crystal & space group & system & method & remark & VBM depth below vacuum [eV] \\
\hline
ZrGeTe4 & Cmc2_1 & (110) slab, 7.7 Å film & HSE06@PBE & - & 5.08 \\
NbAlN2 & P-3m1 & (11-20) slab, 5.8 Å film & r²SCAN & - & 3.53 \\
Mg2ZnO3 & Immm & (010) slab, 8.6 Å film & WC & - & 5.02 \\
ordered Ga0.5Al0.5As & R3m & (11-20) slab, 8.0 Å film & PBEsol & - & 5.18 \\
HfTiO4 & Pmn21 & (100) surface, 3.9 Å film & HSE06 & - & 8.68 \\
SnGe2N4 & P2_1/m & (010) slab, 4.8 Å film & PBE+D3 & - & 6.02 \\
In2AlAs3 & I-4m2 & (100) slab, 8.5 Å film & PBE0@PBE & - & 5.72 \\
ordered BiSbSe0.5S0.5Te2 & - & freestanding sheet & AM05 & doubtful & 5.80 \\